Simulation summary

Formula  Symmetry  Case  Theory  Remark  Result  measured
La3Al2Ge4  C2/m  -  r2SCAN  -  volume 24 Å³/atom  -
monoclinic Sr2PbSnSe4  P2/m, no. 10  -  r2SCAN+rVV10  -  volume 29 Å³/atom  -
trigonal K6OTe2  P-3m1, no. 164  -  r2SCAN+rVV10  -  volume 32 Å³/atom  -
cubic Rb4PbGe3Br12  Im-3m, no. 229  -  r2SCAN+rVV10  -  ⟨q_Bader⟩(Rb) 0.89 e; ⟨q_Bader⟩(Pb) 1.14 e; ⟨q_Bader⟩(Ge) 1.01 e; ⟨q_Bader⟩(Br) -0.64 e  -
monoclinic Cs2UW3O12  P2/m, no. 10  -  r2SCAN+U  -  volume 16 Å³/atom  -
tetragonal CaMg4Sn5  P4/mmm, no. 123  -  r2SCAN  -  ε1 at 633 nm -17; imaginary part of the dielectric function at 633 nm 5.8  -
orthorhombic ScMg3Rh3  Cmmm, no. 65  -  r2SCAN  -  Im ε_inter at ħω = 3 eV 10; Im ε_inter at ħω = 5 eV 6.7  -
rhombohedral ScHfPSe  R3m, no. 160  -  r2SCAN  -  Im ε_inter at ħω = 3 eV 8.7; Im ε_inter at ħω = 5 eV 9.2  -
hexagonal U2Cr30P19  P-6, no. 174  -  r2SCAN  -  net spin moment 0.1 Bohr magnetons per atom  -
monoclinic Cs2RbK2ReO6  C2/m, no. 12  -  r2SCAN  -  ⟨V_Bader⟩(Cs) 31.4 Å3; ⟨V_Bader⟩(Rb) 24.8 Å3; ⟨V_Bader⟩(K) 19.0 Å3; ⟨V_Bader⟩(Re) 8.9 Å3; ⟨V_Bader⟩(O) 15.3 Å3  -
tetragonal Ni2PdAl3  P4/mmm, no. 123  -  r2SCAN  -  orbital-resolved DOS at EF for Ni 3d (eV⁻¹ per Ni atom) 0.44; orbital-resolved DOS at EF for Pd 4d (eV⁻¹ per Pd atom) 0.21; orbital-resolved DOS at EF for Al 3p (eV⁻¹ per Al atom) 0.25  -
orthorhombic RbNpO2(CO3)  Pmn21, no. 31  237Np Mössbauer resonance  r2SCAN  -  isomeric shift of Np referred to NpAl2 -18 mm/s  -
triclinic PbY6O12  P-1, no. 2  -  r2SCAN  -  me* 1.90 m_0  -
monoclinic Ba6RhAs2Cl3  C2/m, no. 12  -  r2SCAN  -  r2SCAN band gap before spin-orbit correction 1.78 eV  -
NiSe  R-3m  -  r2SCAN+rVV10  -  shear elastic modulus 21.8 GPa; elastic modulus (E) 56.6 GPa; Poisson's ratio σ 0.30; ρ 6.45 g/cm3; K 44.6 GPa; universal anisotropy 0.78  NiSe (phase not stated): density = 7.2 g/cm³ (300 K)
tetragonal BaRh2In2  P4/nmm, no. 129  -  r2SCAN  -  Im ε_inter at ħω = 3 eV 7.6; Im ε_inter at ħω = 5 eV 3.0  -
trigonal CaCo2P2  P-3m1, no. 164  -  r2SCAN  -  Co–P nearest-neighbor distance 2.16 Å; Ca–P nearest-neighbor distance 2.89 Å  -
orthorhombic Y3Ni4Si4  Immm, no. 71  -  r2SCAN  -  bulk modulus B0 128 GPa  -
rhombohedral Co3IrSb12  R-3, no. 148  -  r2SCAN  -  volume 24 Å³/atom  -
Mn2Au5  C2/m  -  r2SCAN  -  C11 174 GPa; C12 126 GPa; C13 108 GPa; C22 166 GPa; C23 125 GPa; C33 178 GPa  -
tetragonal NiCu12Au3  P4/mmm, no. 123  -  r2SCAN  -  CIELAB lightness L* 85; CIE a* 0.00; colour coordinate b* 8; CIELAB chroma C* 8  -
monoclinic CrH2P3O10·2H2O  P2/c, no. 13  -  r2SCAN+U+rVV10  -  mh* along c 3.0 m_0; hole effective mass along the b axis 6.0 m_0  -
tetragonal Cr4Ru  I4/m, no. 87  -  r2SCAN  -  largest on-site spin moment (sphere-integrated) 2.39 Bohr magnetons; total energy of the lowest non-AM ordering minus that of the lowest AM ordering -290 meV per magnetic atom  -
Ag2TeF6  P42/mnm  -  r2SCAN  -  ⟨V_Bader⟩(Ag) 21.0 Å3; ⟨V_Bader⟩(Te) 13.4 Å3; ⟨V_Bader⟩(F) 16.3 Å3  -
monoclinic RbLiFe2Cl8  C2/m, no. 12  -  r2SCAN+U+rVV10  -  hole effective mass along the b axis 1.9 m_0; hole effective mass mh* at 3° from [100] 7.0 m_0  -
orthorhombic Cu3MnO6  Cmmm, no. 65  -  r2SCAN+U  -  formation energy -1.0 eV per atom  -
Sc2Ni3B6  Cmmm  -  r2SCAN  -  calculated band-gap energy 0.0 eV  -
TbPt4In  F-43m  -  r2SCAN  -  bulk modulus B0 179 GPa  -
orthorhombic KLiThS3  Cmcm, no. 63  -  r2SCAN+rVV10  -  magnitude of e²qQ/h at the Li site 0.052 MHz; highest NQR transition frequency for Li 0.028 MHz; EFG tensor eigenvalue Vzz for Th 19.2 ×10²¹ V/m²; ηQ(Th) 0.96; magnitude of e²qQ/h at the Th site 1440 MHz; highest NQR transition frequency for Th 384 MHz  -
Sr7CaCo3Fe5O24  Cm  -  r2SCAN+U  -  ⟨V_Bader⟩(Sr) 15.0 Å3; ⟨V_Bader⟩(Ca) 12.0 Å3; ⟨V_Bader⟩(Co) 6.9 Å3; ⟨V_Bader⟩(Fe) 6.6 Å3; ⟨V_Bader⟩(O) 11.8 Å3  -
tetragonal MnCu5In2  P4/mmm, no. 123  -  r2SCAN  -  ⟨V_Bader⟩(Mn) 12.6 Å3; ⟨V_Bader⟩(Cu) 13.6 Å3; ⟨V_Bader⟩(In) 16.9 Å3  -
hexagonal Zr6CoZn2  P-62m, no. 189  -  r2SCAN  metallic, and in good metals electrons carry most of the heat  Pugh ratio (K/G) 2.69; compressional wave velocity 4.74 km s⁻¹; shear wave velocity 2.36 km s⁻¹; vm 2.65 km s⁻¹; characteristic Debye temperature Θ 293 K; minimal lattice thermal conductivity (k_min) 0.72 W/m-K  -